{"compound": "2H-gallium(III) antimonide", "method": "GGA-PBE", "volume [Å^3/atom]": 30}
{"compound": "Ga₄S₃Se", "space_group": "#156", "system": "(0001) biaxial strain, ε = -1.6%", "method": "PET-MAD-S 1.6+D3(BJ) (machine-learned potential)", "volume [Å^3/atom]": 22}
{"compound": "Hf₃NbO₈", "space_group": "#21", "method": "SevenNet-l3i5 (machine-learned potential)", "remark": "without LO-TO splitting", "highest phonon wavenumber at q = 0 (without LO–TO splitting) [cm⁻¹]": 756}
{"compound": "SnGeSSe", "space_group": "R3m", "method": "GGA-PBEsol", "remark": "doubtful: it relaxed to a cell whose proportions differ from the given one's by over 8%", "volume [Å^3/atom]": 23}